Calculated properties

When MoO2Cl2 adsorbed on a full inhibitor layer of butanoic acid (bound by nPrCOOH + OH* → C4H7O2* + H2O; 3.4 per nm²), less one molecule per cell, on amorphous SiO2 with 4.1 OH per nm² (1.45 nm² cell) is calculated with transition-state theory on ωB97M-V//r2SCAN+rVV10 (remark: not checked against measurements; one patch of a glass that a learned potential made; the slab has a lower form; with estimated vibrations), the Arrhenius activation energy of molecular desorption at 400 °C is 0.78 eV, the 250 °C rate constant for desorption as the intact molecule, as log10(k/s⁻¹) is 10.5, the 400 °C rate constant for desorption as the intact molecule, as log10(k/s⁻¹) is 12.2 and the 550 °C rate constant for desorption as the intact molecule, as log10(k/s⁻¹) is 13.2.

We ran transition-state theory on r2SCAN+rVV10 on tetrakis(ethylmethylamido)hafnium adsorbed on a full inhibitor layer of acetic acid (bound by AcOH + NH2* → C2H3O2* + NH3; 4.3 per nm²) on amorphous Si3N4 with 4.3 NH2 and 4.3 NH per nm² (1.16 nm² cell) (remark: not checked against measurements; crowded by its periodic images; one patch of a glass that a learned potential made; the slab has a lower form; with estimated vibrations) and found that its Arrhenius activation energy of molecular desorption at 250 °C is 0.88 eV, its log10 of the frequency factor for molecular desorption in s⁻¹ at 250 °C is 20.4, its 150 °C rate constant for desorption as the intact molecule, as log10(k/s⁻¹) is 10.0 and its 250 °C rate constant for desorption as the intact molecule, as log10(k/s⁻¹) is 12.0.

When (cyclopentadienyl)tris(dimethylamido)hafnium adsorbed on a full inhibitor layer of diethyl sulfide (bound by Et2S → C2H5S* + C2H5*; 2.7 per nm²), less one molecule per cell, on clean tungsten (110) surface (lateral cell area: 1.48 nm²) is calculated with transition-state theory on optB88-vdW//r2SCAN+rVV10 (remark: not checked against measurements; the inhibitors move aside, over an unknown barrier; with estimated vibrations), the Arrhenius activation energy of molecular desorption at 250 °C is 1.27 eV, the 150 °C rate constant for desorption as the intact molecule, as log10(k/s⁻¹) is 8.9 and the 250 °C rate constant for desorption as the intact molecule, as log10(k/s⁻¹) is 11.8.

We ran transition-state theory on optB88-vdW//r2SCAN+rVV10 on RuO4 adsorbed on a full inhibitor layer of ethanethiol (bound by EtSH → C2H5S* + ½ H2; 6.3 per nm²) on clean ruthenium (0001) surface (lateral cell area: 1.57 nm²) (remark: not checked against measurements; each molecule is taken to wait as the bound ion; it binds more strongly between the inhibitors; the adsorbed precursor is ionized, so this holds only at about one per cell; with estimated vibrations) and found that its Arrhenius activation energy of molecular desorption at 250 °C is 1.04 eV, its 150 °C rate constant for desorption as the intact molecule, as log10(k/s⁻¹) is 2.9, its 250 °C rate constant for desorption as the intact molecule, as log10(k/s⁻¹) is 5.3 and its 350 °C rate constant for desorption as the intact molecule, as log10(k/s⁻¹) is 6.9.